Calculated properties

When BaSr4Pd2 in Ima2 is calculated with DFT-r2SCAN, the Ba 5d projected DOS at the Fermi level (states/eV per Ba atom) is 0.89, the Sr 4d projected DOS at the Fermi level (states/eV per Sr atom) is 0.57 and the Pd 4d projected DOS at the Fermi level (states/eV per Pd atom) is 0.066.

When Hf2CuSi2 in C2/m is calculated with DFT-r2SCAN, the Hf 5d projected DOS at the Fermi level (states/eV per Hf atom) is 0.63, the Cu 3d projected DOS at the Fermi level (states/eV per Cu atom) is 0.10 and the Si 3p projected DOS at the Fermi level (states/eV per Si atom) is 0.13.

When KCdAs in P4/nmm is calculated with r²SCAN+rVV10, the band-gap shift per unit pressure is 77.5 meV/GPa, the calculated bandgap volume deformation potential αV is -2.51 eV, the calculated V(∂Eg^dir/∂V) is -2.71 eV and the bulk modulus −V(∂P/∂V) is 32.3 GPa.

When Hg2As3Cl in C2/c is calculated with r²SCAN+rVV10, the electron effective mass along an axis tilted 9 degrees from [101] is 0.29 m_e, the electron effective mass along [010] is 0.41 m_e and the electron effective mass along an axis tilted 11 degrees from [10−1] is 0.86 m_e.